Relaxed structures from a DFT study of interstitial O near the interface of amorphous HfO2 on monolayer WSe2

They can include metastable forms and reference structures, such as a clean host or a free molecule. Learned potentials proposed many of the starting structures, and made any amorphous part.

A periodic cell (H8Hf50O105Se32W16, charge -2), relaxed in r2SCAN+rVV10:
211
Lattice="13.1978 0 0 0 11.4296 0 0 0 20.1295" pbc="T T T"
Se 8.55 0.581 1.54
Se 6.871 3.428 1.508
Se 10.211 3.429 1.541
Se 5.181 6.296 1.523
Se 8.538 6.329 1.516
Se 11.835 6.3 1.546
Se 6.897 9.183 1.548
Se 1.896 0.573 1.594
Se 5.208 0.605 1.571
Se 11.838 0.591 1.588
Se 0.269 3.43 1.564
Se 3.536 3.4 1.57
Se 1.899 6.307 1.562
Se 0.268 9.164 1.572
Se 3.532 9.191 1.577
Se 10.201 9.176 1.562
W 5.226 2.509 3.22
W 8.537 2.496 3.187
W 11.823 2.491 3.248
W 0.258 5.342 3.224
W 3.537 5.326 3.196
W 6.878 5.345 3.152
W 10.18 5.346 3.191
W 1.914 8.207 3.241
W 5.212 8.223 3.175
W 8.536 8.221 3.205
W 11.825 8.197 3.232
W 3.564 11.07 3.25
W 6.886 11.083 3.21
W 10.182 11.071 3.239
W 1.903 2.475 3.256
W 0.267 11.053 3.271
Se 6.903 3.467 4.837
Se 5.209 6.284 4.778
Se 8.51 6.294 4.836
Se 1.922 0.575 4.937
Se 5.243 0.609 4.893
Se 8.522 0.609 4.887
Se 11.813 0.592 4.931
Se 3.566 3.442 4.896
Se 0.259 3.457 4.915
Se 10.154 3.458 4.879
Se 1.905 6.289 4.88
Se 11.804 6.289 4.895
Se 0.267 9.138 4.925
Se 3.588 9.146 4.898
Se 6.867 9.161 4.86
Se 10.171 9.156 4.899
H 5.478 7.066 6.923
O 5.51 3.417 7.34
H 2.598 5.633 7.432
H 8.519 6.975 7.401
H 0.289 0.335 7.596
O 3.381 6.163 7.647
O 5.959 6.655 7.649
O 0.032 10.835 7.736
O 0.887 2.057 7.753
O 10.875 2.593 7.88
O 8.465 7.693 8.044
O 2.724 9.423 8.192
O 4.005 0.987 8.3
Hf 5.852 1.843 8.519
O 13.105 5.021 8.47
Hf 12.652 3.146 8.639
Hf 5.002 4.925 8.556
O 0.978 7.676 8.552
O 6.082 10.941 8.713
O 7.881 1.591 8.769
O 3.167 3.836 8.99
O 11.889 8.58 8.958
Hf 2.36 1.95 9.062
O 10.695 6.268 9.214
Hf 2.897 7.545 9.158
Hf 0.579 9.643 9.156
Hf 4.042 10.513 9.231
Hf 6.7 7.777 9.32
O 4.826 8.54 9.332
Hf 9.943 2.088 9.485
Hf 10.016 8.124 9.452
Hf 12.751 6.619 9.627
O 2.097 0.025 9.8
O 5.738 3.47 9.802
O 9.786 11.362 9.783
O 8.794 3.804 9.908
O 6.455 5.935 9.895
O 8.179 9.206 9.917
Hf 7.667 11.274 9.981
O 11.873 1.365 10.138
O 0.904 2.994 10.203
O 4.012 5.945 10.216
O 11.363 3.648 10.393
O 5.995 1.239 10.613
O 1.645 6.265 10.6
O 2.211 9.06 10.613
Hf 9.984 5.135 10.937
O 13.066 10.607 10.95
Hf 7.25 3.028 11.035
Hf 2.57 4.373 10.962
O 3.252 2.224 11.09
O 9.031 7.008 11.058
O 13.132 8.054 11.217
O 10.548 9.065 11.281
O 4.261 10.699 11.309
Hf 11.174 11.186 11.297
O 8.482 1.379 11.386
O 11.755 6.013 11.515
O 6.404 7.951 11.506
Hf 12.773 2.7 11.796
Hf 5.38 6.086 11.76
O 7.122 10.465 11.784
Hf 1.775 11.007 11.824
Hf 1.74 7.761 12.143
Hf 8.504 8.784 12.126
O 6.825 4.699 12.185
Hf 4.593 1.356 12.287
O 1.073 4.265 12.372
O 4.045 4.592 12.35
O 3.84 7.805 12.396
O 9.368 3.947 12.511
O 11.264 1.374 12.576
Hf 5.289 9.382 12.558
O 0.816 1.257 12.661
Hf 11.732 7.685 12.703
O 6.477 2.285 12.884
O 9.418 10.659 12.977
O 3.079 0.27 13.239
Hf 7.714 0.548 13.237
O 1.471 9.525 13.17
O 11.998 3.733 13.378
O 9.791 8.09 13.614
O 5.66 11.338 13.569
O 0.48 7.191 13.659
O 7.171 8.881 13.732
O 12.007 9.501 13.756
Hf 7.869 4.065 13.889
O 5.294 6.301 13.931
O 3.779 2.509 13.973
Hf 0.196 5.088 14.113
O 8.054 6.117 14.107
Hf 10.61 2.473 14.168
O 11.504 6.202 14.192
O 8.622 2.106 14.274
Hf 1.985 1.545 14.427
Hf 4.246 4.392 14.423
O 2.651 5.679 14.45
O 4.797 9.03 14.567
O 0.867 3.182 14.847
Hf 10.309 9.984 14.815
O 10.695 0.581 15.045
Hf 6.692 7.419 14.997
O 6.206 4.015 15.068
Hf 0.41 9.336 15.1
O 9.634 4.272 15.232
Hf 9.799 6.457 15.181
Hf 3.537 7.349 15.172
O 7.709 11.261 15.179
O 1.27 11.26 15.403
Hf 5.64 10.713 15.512
O 2.25 8.724 15.784
O 10.25 8.296 16.039
O 11.556 2.647 16.062
O 0.027 5.172 16.13
O 12.028 10.151 16.223
O 5.216 7.038 16.309
O 7.975 6.87 16.439
O 2.369 2.058 16.482
O 6.062 1.187 16.589
O 4.185 4.057 16.562
O 13.193 7.846 16.63
O 6.588 9.316 16.613
O 4.046 11.075 16.778
Hf 8.258 0.836 16.925
Hf 0.271 3.234 16.871
O 9.618 10.692 16.936
Hf 11.46 0.598 16.989
O 8.09 2.924 16.987
Hf 6.16 3.393 17.017
O 2.969 6.567 16.979
Hf 10.118 3.741 17.244
O 10.2 5.873 17.174
Hf 1.948 0.123 17.365
O 0.12 1.182 17.558
Hf 12.423 6.193 17.801
Hf 1.745 7.987 17.789
O 9.987 1.677 17.862
Hf 10.65 9.03 17.869
O 6.466 5.12 18.033
Hf 3.204 3.093 18.095
O 11.937 4.154 18.122
Hf 4.731 6.402 18.13
Hf 8.157 6.407 18.298
O 1.421 9.925 18.291
Hf 5.068 0.507 18.375
O 1.41 3.711 18.407
O 7.305 0.03 18.49
Hf 6.978 9.392 18.533
O 5.222 2.572 18.644
O 8.82 8.413 18.652
O 3.12 1.09 18.788
O 0.84 6.593 18.844
O 11.548 10.708 18.764
O 6.424 7.454 18.878
O 11.447 7.59 18.855
O 3.664 8.018 18.89
O 9.012 4.577 18.951
O 3.594 4.976 19.136
H 4.142 8.853 19.136
H 12.465 10.57 19.051
H 2.671 5.296 19.212
O 5.218 10.111 19.189
H 8.416 3.965 19.402

A periodic cell (H8Hf50O105Se32W16, charge -2), relaxed in r2SCAN+rVV10:
211
Lattice="13.1978 0 0 0 11.4296 0 0 0 20.1295" pbc="T T T"
Se 2.111 0.599 1.625
Se 5.411 0.633 1.614
Se 8.744 0.603 1.566
Se 12.041 0.61 1.597
Se 3.748 3.446 1.62
Se 0.478 3.458 1.594
Se 7.068 3.462 1.567
Se 10.405 3.455 1.561
Se 2.121 6.328 1.608
Se 5.389 6.321 1.588
Se 8.729 6.347 1.554
Se 12.051 6.306 1.584
Se 0.481 9.186 1.585
Se 3.753 9.217 1.618
Se 7.087 9.208 1.579
Se 10.396 9.193 1.568
W 8.746 2.515 3.22
W 7.084 5.378 3.219
W 10.382 5.366 3.22
W 5.423 8.248 3.231
W 8.743 8.246 3.231
W 12.03 8.22 3.237
W 7.092 11.106 3.249
W 2.106 2.501 3.286
W 5.427 2.536 3.269
W 12.024 2.513 3.264
W 0.473 5.365 3.263
W 3.754 5.365 3.268
W 2.12 8.235 3.265
W 0.47 11.076 3.286
W 3.771 11.099 3.292
W 10.387 11.085 3.252
Se 5.454 0.638 4.946
Se 8.744 0.623 4.913
Se 12.014 0.611 4.942
Se 0.457 3.475 4.943
Se 3.753 3.465 4.935
Se 7.121 3.482 4.882
Se 10.366 3.48 4.908
Se 2.106 6.333 4.923
Se 5.434 6.33 4.884
Se 8.736 6.329 4.879
Se 12.009 6.32 4.917
Se 0.463 9.163 4.939
Se 3.785 9.175 4.924
Se 7.087 9.187 4.903
Se 10.391 9.174 4.911
Se 2.112 0.599 4.965
H 5.471 7.013 7.231
O 5.523 3.544 7.319
H 0.344 0.224 7.605
H 2.358 5.317 7.646
O 3.197 5.795 7.72
O 0.124 10.715 7.725
O 0.881 2.027 7.822
H 8.393 6.311 7.793
O 9.316 9.68 7.771
O 10.911 2.503 7.946
O 3.534 9.197 7.95
Hf 6.01 1.792 8.162
O 5.367 6.824 8.175
O 8.179 7.18 8.15
O 4.083 1.051 8.332
O 8.045 1.435 8.361
O 13.114 4.992 8.445
O 1.121 7.699 8.507
O 6.131 11.066 8.608
Hf 12.629 3.119 8.686
Hf 4.843 4.726 8.757
O 11.917 8.544 8.842
Hf 8.197 10.833 8.823
O 10.663 6.322 8.948
Hf 3.094 7.552 8.94
Hf 2.36 1.821 9.105
Hf 9.917 8.238 9.123
Hf 4.233 10.488 9.245
O 3.178 3.699 9.285
Hf 0.483 9.581 9.267
Hf 12.713 6.66 9.493
Hf 9.85 2.093 9.558
O 8.724 3.889 9.599
O 2.122 11.275 9.627
Hf 6.777 7.459 9.685
O 5.774 2.895 9.761
O 8.025 9.09 9.89
O 9.763 11.388 9.95
O 5.146 8.76 10.043
O 6.329 5.468 10.142
O 0.821 2.944 10.286
O 3.868 6.055 10.278
O 11.748 1.389 10.352
O 11.282 3.692 10.419
O 2.341 8.942 10.389
Hf 9.906 5.265 10.608
O 1.374 6.177 10.707
O 8.806 7.021 10.795
O 13.111 10.723 10.938
Hf 7.288 3.423 11.041
Hf 2.249 4.423 11.03
O 13.111 8.19 11.055
O 10.465 9.031 11.106
O 2.965 1.805 11.166
O 8.484 1.768 11.245
O 11.621 6.164 11.325
O 4.201 10.872 11.339
Hf 11.156 11.132 11.452
O 7.069 10.436 11.683
Hf 1.8 11.265 11.732
O 6.481 7.665 11.806
Hf 12.6 2.715 11.879
Hf 5.096 6.068 11.94
Hf 1.719 7.817 11.991
Hf 8.469 8.834 12.049
O 8.873 4.413 12.164
O 6.262 2.01 12.291
O 3.726 4.572 12.394
Hf 5.341 9.416 12.368
Hf 4.397 1.327 12.461
O 0.862 4.226 12.484
O 6.35 4.549 12.526
O 3.734 7.745 12.489
Hf 11.681 7.745 12.569
O 0.743 1.317 12.723
O 11.263 1.302 12.815
Hf 7.663 0.589 12.913
O 9.413 10.73 12.858
O 1.445 9.652 12.981
O 2.961 0.24 13.412
O 11.786 3.781 13.431
O 0.42 7.267 13.521
O 9.791 8.134 13.5
O 11.894 9.7 13.453
O 5.608 11.339 13.498
O 7.207 9.007 13.76
O 8.521 2.3 13.889
Hf 7.833 4.262 13.937
O 3.709 2.515 14.037
O 5.141 6.285 14.081
O 8.001 6.266 14.105
O 11.463 6.28 14.119
Hf 0.063 5.154 14.197
Hf 10.496 2.463 14.281
Hf 1.887 1.625 14.475
Hf 4.192 4.41 14.491
O 4.778 9.031 14.491
O 2.564 5.657 14.556
Hf 0.41 9.599 14.754
Hf 10.227 10.062 14.766
O 0.72 3.236 14.918
Hf 6.614 7.57 15.009
O 7.697 11.378 15.003
O 6.18 3.921 15.063
Hf 9.769 6.529 15.149
O 9.605 4.317 15.175
Hf 3.436 7.389 15.152
O 10.172 0.693 15.313
Hf 5.659 10.74 15.413
O 1.267 11.315 15.394
O 1.875 8.594 15.7
O 12.002 10.372 15.849
O 10.204 8.366 15.934
O 11.497 2.615 16.113
O 13.076 5.242 16.236
O 5.115 7.214 16.343
O 7.917 6.915 16.413
O 6.061 1.158 16.542
O 2.306 2.104 16.504
O 6.653 9.367 16.524
O 4.176 4.055 16.569
O 4.02 11.067 16.728
Hf 8.319 0.773 16.809
O 8.116 2.865 16.861
Hf 0.204 3.246 16.937
Hf 6.181 3.388 17.025
O 2.88 6.652 16.996
Hf 11.398 0.551 17.098
O 10.147 5.868 17.134
O 12.706 7.966 17.098
O 9.659 10.571 17.092
Hf 10.065 3.726 17.274
Hf 1.966 0.145 17.373
O 0.09 1.177 17.562
Hf 1.57 7.995 17.796
Hf 10.806 8.826 17.83
O 9.962 1.666 17.957
O 6.422 5.15 17.976
Hf 3.197 3.117 18.114
Hf 12.314 6.109 18.079
Hf 4.684 6.496 18.13
O 11.848 4.066 18.229
Hf 5.095 0.486 18.312
Hf 8.138 6.434 18.271
O 1.385 9.952 18.284
O 7.315 0.036 18.421
O 1.392 3.738 18.43
Hf 7.048 9.421 18.466
O 5.225 2.558 18.62
O 8.823 8.372 18.597
O 11.777 10.493 18.63
O 3.129 1.098 18.767
H 12.734 10.368 18.796
O 8.949 4.562 18.93
O 0.819 6.586 18.948
O 6.399 7.496 18.852
O 3.54 8.064 18.906
O 3.596 5.007 19.123
O 11.141 7.342 19.093
H 4.031 8.892 19.135
O 5.259 10.11 19.135
H 2.677 5.329 19.237
H 8.389 3.975 19.456

A periodic cell (H8Hf50O105Se32W16, charge -2), relaxed in r2SCAN+rVV10:
211
Lattice="13.1978 0 0 0 11.4296 0 0 0 20.1295" pbc="T T T"
Se 7.024 3.502 1.544
Se 8.69 6.395 1.535
Se 2.066 0.643 1.62
Se 5.364 0.675 1.607
Se 8.702 0.651 1.558
Se 11.999 0.656 1.591
Se 0.431 3.501 1.581
Se 3.7 3.481 1.603
Se 10.364 3.497 1.553
Se 2.068 6.379 1.59
Se 5.337 6.373 1.561
Se 12.002 6.358 1.561
Se 0.439 9.234 1.583
Se 10.356 9.242 1.556
Se 3.701 9.272 1.613
Se 7.051 9.26 1.566
W 8.698 2.565 3.21
W 0.421 5.411 3.245
W 3.702 5.406 3.237
W 7.037 5.423 3.187
W 10.34 5.412 3.204
W 5.378 8.302 3.211
W 8.702 8.294 3.216
W 11.985 8.265 3.227
W 10.344 11.131 3.244
W 7.051 11.153 3.239
W 2.06 2.547 3.276
W 5.383 2.584 3.254
W 11.98 2.558 3.257
W 2.077 8.282 3.263
W 0.425 11.123 3.283
W 3.725 11.145 3.291
Se 5.381 6.377 4.834
Se 5.413 0.689 4.933
Se 8.7 0.672 4.903
Se 11.968 0.657 4.938
Se 0.412 3.524 4.933
Se 3.71 3.516 4.918
Se 7.07 3.541 4.867
Se 10.319 3.528 4.897
Se 2.06 6.367 4.906
Se 8.683 6.372 4.854
Se 11.963 6.365 4.905
Se 0.416 9.207 4.933
Se 3.746 9.218 4.931
Se 7.044 9.23 4.889
Se 10.347 9.217 4.899
Se 2.067 0.649 4.962
H 5.619 6.707 7.122
O 5.439 3.41 7.269
H 2.62 5.599 7.433
H 0.361 0.352 7.565
H 8.438 6.481 7.601
O 3.425 6.053 7.72
O 9.382 9.737 7.737
O 0.149 10.838 7.68
O 0.885 2.067 7.806
O 10.905 2.517 7.931
O 5.959 6.305 7.932
O 8.329 7.289 8.111
Hf 5.978 1.735 8.152
O 2.858 9.395 8.193
O 4.047 0.999 8.364
O 8.017 1.427 8.357
O 13.082 5.019 8.525
O 6.102 11.001 8.501
O 1.059 7.673 8.55
Hf 12.621 3.143 8.684
Hf 4.934 4.673 8.747
Hf 8.177 10.819 8.758
O 11.972 8.62 8.889
O 10.695 6.387 8.988
Hf 2.35 1.875 9.115
O 3.112 3.796 9.125
Hf 9.973 8.312 9.119
Hf 0.631 9.644 9.12
Hf 2.99 7.536 9.154
Hf 4.181 10.466 9.212
O 4.993 8.505 9.377
Hf 9.836 2.094 9.534
Hf 6.81 7.39 9.539
O 8.715 3.868 9.596
Hf 12.704 6.707 9.561
O 5.789 2.906 9.73
O 7.999 9.104 9.842
O 2.08 11.39 9.794
O 9.728 11.383 9.922
O 6.437 5.439 10.225
O 4.035 6.013 10.24
O 11.749 1.368 10.327
O 0.817 2.923 10.275
O 11.25 3.668 10.415
Hf 9.88 5.278 10.588
O 1.614 6.261 10.629
O 2.236 9.042 10.634
O 8.766 7.032 10.782
O 13.025 10.592 10.918
Hf 2.329 4.375 11.007
O 3.137 2.148 11.124
Hf 7.284 3.411 11.058
O 10.452 9.029 11.126
O 13.106 8.055 11.194
O 8.507 1.77 11.266
O 4.355 10.81 11.264
O 11.565 6.109 11.39
Hf 11.119 11.128 11.394
O 6.354 7.806 11.62
O 7.073 10.438 11.723
Hf 12.601 2.677 11.844
Hf 1.652 11.011 11.804
Hf 5.174 6.084 11.935
Hf 8.437 8.829 11.997
Hf 1.701 7.752 12.144
O 6.249 1.955 12.249
O 8.824 4.442 12.152
Hf 4.376 1.289 12.377
O 0.845 4.278 12.398
O 3.713 4.678 12.414
O 3.784 7.796 12.479
O 6.285 4.474 12.601
Hf 11.654 7.705 12.625
Hf 5.333 9.42 12.56
O 0.745 1.263 12.667
O 11.27 1.265 12.81
Hf 7.669 0.581 12.906
O 9.424 10.724 12.858
O 1.337 9.523 13.164
O 2.938 0.166 13.308
O 11.757 3.751 13.385
O 9.737 8.122 13.498
O 0.417 7.138 13.63
O 11.891 9.584 13.642
O 5.601 11.341 13.57
O 7.16 8.935 13.715
O 8.533 2.292 13.899
O 3.703 2.467 13.987
Hf 7.861 4.256 13.955
Hf 0.009 5.085 14.135
O 11.422 6.242 14.141
O 5.208 6.328 14.095
O 7.989 6.262 14.121
Hf 10.508 2.427 14.278
Hf 1.88 1.544 14.434
Hf 4.287 4.358 14.432
O 2.69 5.606 14.623
O 4.809 9.033 14.601
O 0.704 3.154 14.836
Hf 10.193 10.065 14.758
Hf 0.32 9.419 15.031
O 7.739 11.349 15.025
O 6.244 3.937 15.114
Hf 6.64 7.559 15.074
O 9.619 4.312 15.183
Hf 9.75 6.538 15.159
Hf 3.507 7.318 15.242
O 10.192 0.686 15.352
O 1.222 11.256 15.425
Hf 5.692 10.763 15.479
O 2.042 8.609 15.771
O 10.145 8.39 15.939
O 11.912 10.335 16.017
O 11.518 2.622 16.113
O 13.141 5.21 16.164
O 5.189 7.168 16.423
O 2.288 2.094 16.473
O 4.224 3.982 16.538
O 7.945 6.865 16.455
O 6.099 1.171 16.573
O 6.717 9.369 16.557
Hf 8.326 0.807 16.836
O 12.873 8.038 16.833
O 4.044 11.093 16.759
O 8.144 2.893 16.89
Hf 0.257 3.233 16.888
Hf 6.211 3.417 17.078
O 10.216 5.888 17.123
O 2.958 6.615 17.085
Hf 11.404 0.599 17.155
O 9.603 10.623 17.21
Hf 10.107 3.755 17.271
Hf 1.973 0.156 17.373
O 0.101 1.202 17.593
Hf 1.684 8.028 17.821
Hf 10.826 8.934 17.782
Hf 12.371 6.148 17.915
O 9.981 1.72 17.997
Hf 3.224 3.118 18.082
O 6.446 5.16 18.069
O 11.912 4.125 18.186
Hf 4.746 6.516 18.228
Hf 8.174 6.456 18.324
O 1.399 9.976 18.309
Hf 5.113 0.503 18.351
O 1.432 3.782 18.371
O 7.318 0.09 18.469
Hf 7.135 9.469 18.492
O 8.895 8.38 18.615
O 5.244 2.569 18.653
O 11.771 10.563 18.708
O 3.137 1.122 18.767
O 9.012 4.595 18.941
O 0.815 6.636 18.882
O 6.474 7.539 18.9
O 3.606 8.118 18.942
H 12.723 10.435 18.89
O 11.31 7.461 18.961
O 3.641 4.987 19.137
H 4.124 8.947 19.141
O 5.305 10.111 19.139
H 2.715 5.299 19.206
H 8.465 3.995 19.466

A periodic cell (H8Hf50O105Se32W16, charge -2), relaxed in r2SCAN+rVV10:
211
Lattice="13.1978 0 0 0 11.4296 0 0 0 20.1295" pbc="T T T"
Se 6.836 3.326 1.447
Se 1.812 0.479 1.484
Se 5.16 0.5 1.452
Se 8.514 0.476 1.455
Se 11.793 0.495 1.507
Se 0.214 3.333 1.516
Se 3.482 3.311 1.507
Se 10.163 3.321 1.499
Se 1.86 6.173 1.541
Se 5.145 6.184 1.484
Se 8.5 6.216 1.477
Se 11.798 6.168 1.522
Se 0.22 9.032 1.513
Se 3.481 9.036 1.496
Se 10.163 9.044 1.497
Se 6.863 9.065 1.484
W 5.174 2.383 3.129
W 8.484 2.37 3.13
W 6.834 5.236 3.107
W 5.171 8.112 3.118
W 3.487 10.946 3.095
W 6.837 10.979 3.114
W 10.146 10.955 3.141
W 1.854 2.363 3.181
W 11.776 2.376 3.192
W 0.218 5.22 3.202
W 3.513 5.215 3.168
W 10.133 5.228 3.159
W 1.87 8.087 3.185
W 8.495 8.111 3.15
W 11.78 8.078 3.179
W 0.215 10.943 3.184
Se 5.141 0.456 4.744
Se 1.888 0.45 4.833
Se 8.481 0.467 4.794
Se 3.53 3.303 4.832
Se 6.837 3.33 4.768
Se 10.097 3.325 4.833
Se 1.877 6.179 4.849
Se 5.191 6.193 4.766
Se 8.461 6.187 4.796
Se 3.543 9.066 4.81
Se 6.821 9.079 4.79
Se 10.126 9.06 4.833
Se 11.762 0.467 4.854
Se 0.218 3.32 4.866
Se 11.757 6.178 4.86
Se 0.223 9.038 4.857
O 6.694 1.143 6.406
H 5.798 6.816 7.031
H 2.825 5.821 7.207
O 5.444 3.568 7.309
H 8.566 7.117 7.351
H 0.448 0.442 7.529
O 3.542 6.215 7.722
O 0.202 10.946 7.706
O 1.039 2.18 7.789
O 11.091 2.573 7.884
O 6.154 6.473 7.861
Hf 6.099 1.756 8.024
O 8.496 7.803 8.028
O 2.886 9.48 8.22
O 4.084 1.012 8.275
O 13.188 5.148 8.495
O 1.107 7.774 8.581
O 8.119 1.511 8.745
Hf 12.802 3.269 8.656
Hf 5.079 4.802 8.732
O 12.01 8.734 8.953
Hf 2.511 1.983 9.084
O 10.772 6.471 9.099
Hf 3.056 7.622 9.146
Hf 0.731 9.759 9.124
O 6.106 11.252 9.125
O 3.226 3.896 9.161
Hf 4.144 10.601 9.305
Hf 10.052 2.099 9.424
Hf 10.093 8.334 9.368
O 5.048 8.616 9.364
Hf 6.874 7.62 9.466
Hf 12.822 6.779 9.604
O 8.904 3.843 9.679
O 2.16 0.055 9.811
O 5.904 3.178 9.8
O 9.988 11.28 9.797
O 8.207 9.277 9.908
Hf 7.909 11.323 9.979
O 6.553 5.733 10.164
O 0.937 3.02 10.269
O 4.071 6.102 10.287
O 11.867 1.41 10.353
O 11.424 3.73 10.375
Hf 10.015 5.264 10.684
O 1.652 6.321 10.651
O 2.312 9.12 10.66
O 8.905 7.103 10.814
Hf 7.411 3.312 11.029
Hf 2.464 4.466 11.01
O 13.149 10.651 10.954
O 3.259 2.153 11.134
O 13.174 8.115 11.246
O 8.506 1.474 11.286
O 10.575 9.047 11.277
O 4.31 10.834 11.398
Hf 11.261 11.167 11.41
O 11.688 6.128 11.463
O 6.439 7.95 11.607
Hf 12.734 2.734 11.847
O 7.123 10.554 11.761
Hf 1.799 11.072 11.845
Hf 5.324 6.131 11.885
Hf 8.506 8.803 12.109
O 9.02 4.353 12.206
Hf 1.77 7.824 12.166
O 6.348 1.969 12.353
O 0.975 4.319 12.426
O 3.889 4.689 12.406
Hf 4.447 1.362 12.46
O 6.497 4.54 12.459
O 3.863 7.876 12.512
Hf 5.33 9.441 12.627
O 0.841 1.314 12.686
Hf 11.754 7.728 12.698
O 11.339 1.306 12.803
O 9.431 10.716 12.934
Hf 7.703 0.582 13.181
O 1.424 9.585 13.191
O 3.021 0.225 13.406
O 11.873 3.776 13.401
O 9.803 8.111 13.556
O 0.492 7.219 13.677
O 11.957 9.619 13.689
O 5.661 11.358 13.67
O 7.203 8.982 13.752
O 8.597 2.298 13.916
Hf 7.906 4.278 13.936
O 3.734 2.534 14.03
O 5.29 6.343 14.057
O 8.05 6.282 14.104
Hf 0.129 5.122 14.163
O 11.513 6.259 14.201
Hf 10.592 2.463 14.278
Hf 1.927 1.574 14.494
Hf 4.292 4.424 14.451
O 2.685 5.673 14.552
O 4.846 9.053 14.649
Hf 10.271 10.084 14.813
O 0.774 3.197 14.875
O 6.257 3.917 15.054
Hf 6.694 7.564 15.099
Hf 0.382 9.437 15.07
O 9.667 4.324 15.182
Hf 9.812 6.54 15.184
Hf 3.54 7.359 15.231
O 7.773 11.357 15.169
O 10.275 0.701 15.338
O 1.25 11.289 15.468
Hf 5.69 10.76 15.588
O 2.13 8.674 15.788
O 10.189 8.399 15.979
O 11.565 2.638 16.123
O 11.97 10.338 16.07
O 0.021 5.231 16.191
O 5.221 7.12 16.388
O 2.336 2.112 16.516
O 7.988 6.837 16.455
O 6.111 1.181 16.646
O 4.245 4.041 16.559
O 6.729 9.338 16.598
O 12.958 8.04 16.813
O 4.057 11.109 16.819
O 8.169 2.904 16.889
Hf 0.291 3.259 16.924
Hf 8.357 0.822 16.962
Hf 6.221 3.402 17.046
O 2.971 6.602 17.034
O 10.263 5.894 17.136
Hf 11.449 0.616 17.167
O 9.656 10.655 17.224
Hf 10.143 3.773 17.272
Hf 1.989 0.172 17.426
O 0.133 1.222 17.628
Hf 1.732 8.035 17.817
Hf 10.832 8.953 17.827
Hf 12.42 6.169 17.918
O 10.017 1.739 18.017
O 6.481 5.137 18.043
Hf 3.249 3.138 18.125
O 11.946 4.144 18.186
Hf 4.76 6.467 18.195
Hf 8.185 6.433 18.341
O 1.434 9.974 18.331
Hf 5.121 0.522 18.443
O 1.448 3.778 18.42
O 7.328 0.063 18.532
O 8.903 8.37 18.613
Hf 7.116 9.431 18.554
O 5.262 2.604 18.655
O 11.786 10.583 18.731
O 3.154 1.142 18.813
O 9.04 4.583 18.925
O 0.866 6.641 18.875
O 6.475 7.496 18.88
O 3.666 8.104 18.85
O 11.368 7.487 18.965
H 12.726 10.452 18.956
O 3.625 5.006 19.136
H 4.182 8.933 19.081
O 5.281 10.075 19.113
H 2.701 5.319 19.227
H 8.517 3.979 19.469
